Calculated properties

HSE predicts that Ru replacing Ga in GaN (gallium nitride) (charge -1, spin 2, about Cs symmetry, nucleus: Ga with 4 N at 1.90 to 1.97 Å, 3.16 Å from the atom with the most spin, mean of 2 alike) (remark: the ground state is unsure) has an e²qQ/h for ⁶⁹Ga of -12.8 MHz, a quadrupole asymmetry parameter of 0.22, a Voronoi spin population of the atom of 0.010 electrons, a s contribution to the site's PAW-sphere spin magnetisation of 0.002 electrons, a p-orbital spin population in the atom's PAW sphere of 0.003 electrons and a d-orbital spin population in the atom's PAW sphere of 0.004 electrons.